Calculations on a neutral vacant Nb site (next to 4 C and 2 N) in TiNb3C2N2 in I4/mmm (32-atom supercell, referenced to the pure elements) with r2SCAN+D3(BJ)-ATM+SOC yield a defect formation energy of 3.49 eV. With DFT-r2SCAN, we obtain for a Zn substitutional on Ge in CaPtGeSi2 in I4mm (substitution level 1/9) a unit-cell parameter a of 4.268 Å, a c-axis lattice parameter of 10.05 Å, an average nearest-neighbor distance at the 5-coordinate dopant site of 2.548 Å and a relative change in volume per atom of -0.160 %. Calculations on a (10-10) slab of Ta-Ru-Al compound Ta2RuAl3 in P6_3/mmc (thickness t = 4.4 Å) with HSEsol+SOC yield a theoretical E_gap of 0.00 eV. Calculations on a neutral P-on-Ni antisite in Cs2NiP2S6 in P21/c (44-atom cell, from the pure elements) with DFT-PBEsol yield a defect formation energy of 1.02 eV. With MACE-MPA-0 (machine-learned potential), we obtain for a Pb substitutional on Si (site 2 of 2) in Ti4Pt4GeSi3 in I-42m (substitution level 1/6) a substitutional energy of 1.82 eV. With DFT-r2SCAN, we obtain for neutral Pd on the Au site in Pd-Au compound PdAu in Pmma (32-site supercell) an average displacement of first-nearest-neighbor atoms away from the defect site of -0.017 Å and a maximum atomic displacement in the host lattice of 0.028 Å. With MACE-MPA-0 (machine-learned potential), we obtain for an As substitutional on S (site 1 of 5) in CdZn5S5Se in Cm (substitution level 1/15) a substitutional energy of 1.77 eV. With DFT-r2SCAN, we obtain for a (010) slab of Pb3SnSSe3 in Cm (thickness t = 6.4 Å) a conduction band minimum below the vacuum level of 3.84 eV. Calculations on a (110) slab of V-Ir-Zn compound VIr2Zn in P4/mmm (thickness t = 7.9 Å) with HSEsol yield a work function Φ of 5.06 eV. With TASK, we obtain for a (010) slab of AgInSeTe in Cc (thickness t = 8.8 Å) a conduction band minimum below the vacuum level of 3.70 eV. Calculations on the (100) surface of In5P4As in I-4 (18.7 Å film) with HLE16 yield an ionisation energy of 5.44 eV. With DFT-HSE06, we obtain for a (110) film of Ir4Zn5 (about 11 Å thick ({100} on the underlying cubic axes), with Cd for the outermost Zn) a theoretical E_gap of 0.00 eV. With DFT-r2SCAN, we obtain for Si substituting for Ga in InMn2GaO6 in R3 (1 in 4) a total spin magnetic moment of the cell of 33 μ_B and a maximum site-projected spin moment of 4.225 μ_B. With vdW-DF3-opt1, we obtain for a (100) slab of AlB2P2As in C2 (thickness t = 5.1 Å) a conduction band minimum below the vacuum level of 5.03 eV. Calculations on a B substitutional on C in SnSi3CGe3 in Pmm2 (substitution level 1/4) with DFT-PBEsol yield an electronic density of states near the Fermi level (within about 0.4 eV) of 0.155 states/eV per atom. With DFT-r2SCAN, we obtain for a Ba substitutional on Y in yttrium hexaboride (YB6) in Pm-3m (substitution level 1/4) a substitutional energy of -0.19 eV. With DFT (LDA), we obtain for Ti2HfIr2CoAlGa in I2_12_12_1 an electronic density of states near the Fermi level (within about 0.4 eV) of 0.774 states/eV per atom. With DFT-HSE06, we obtain for a (110) slab of Hf-Mn-Rh compound Hf5MnRh4 in P4/mmm (thickness t = 9.0 Å) a theoretical E_gap of 0.00 eV. Calculations on Ta substituting for Ga in rock-salt GaN in Fm-3m (1 in 27) with DFT-HSE06 (remark: doubtful: it includes the strain energy of another functional's geometry) yield a substitutional energy of 0.34 eV. Calculations on MnFe in P-3m1 with MEAM (force field) yield a volume per atom of 12.1 A^3/atom. With DFT-PBEsol, we obtain for a (100) slab of LaPdSi (lanthanum palladium silicide) in I4_1md (thickness t = 8.5 Å) a surface energy per unit area of 1.36 J m⁻². With DFT-PBEsol, we obtain for Hf15Te11Br in Cm an electronic density of states near the Fermi level (within about 0.4 eV) of 0.526 states/eV per atom. Calculations on a Bi substitutional on In in In3Te4 (indium telluride) in P-43m (substitution level 1/12) with DFT-HSE06 yield an electronic density of states near the Fermi level (within about 0.4 eV) of 0.272 states/eV per atom. With DFT-PBEsol, we obtain for CuCoTiSe4 in Imma a theoretical E_gap of 0.00 eV. With revTPSS, we obtain for SnSi2O6 in C222 a theoretical E_gap of 3.69 eV. As measured, Si0.5Ge0.5 (alloy, amorphous) has an optical gap of 1.45 eV (film, hydrogenated a-Si,Ge:H, about 50 at.% Ge, glow discharge, Tauc plot). Calculations on a Nb substitutional on Si in zinc-blende Si0.5Ge0.5 (substitution level 1/27) with TASK yield a theoretical largest energy gap near the Fermi level of 0.695 eV and a theoretical occupied-unoccupied gap of 0.000 eV. Calculations on the (110) surface of Mo2C in Pbcn (7.4 Å film) with r2SCAN+SOC yield an electronic density of states near the Fermi level (within about 0.2 eV) of 0.669 states/eV per atom. Calculations on a Sc substitutional on Pd in pyrite-type palladium dinitride in Pa-3 (substitution level 1/8) with optB88-vdW (remark: doubtful: it includes the strain energy of another functional's geometry) yield a substitutional energy of -3.88 eV. Calculations on a (101) slab of Y2Sb (yttrium antimonide) in P4/nmm (thickness t = 11.7 Å) with DFT (LDA) yield an electronic density of states near the Fermi level (within about 0.2 eV) of 1.375 states/eV per atom. Calculations on Fe3WB4 (iron tungsten boride) in Pc with DFT-PBEsol yield a net magnetic moment μ of 0.51 Bohr magnetons per atom. Calculations on a (100) slab of Ni-In compound NiIn2 in Fddd (thickness t = 7.9 Å) with AM05 yield a theoretical E_gap of 0.00 eV. Calculations on a Pt substitutional on Pd (4-fold site) in BaPd2P2 (barium palladium phosphide) in Cmme (substitution level 1/12) with PET-OMat-S (machine-learned potential) yield a substitutional energy of -0.09 eV.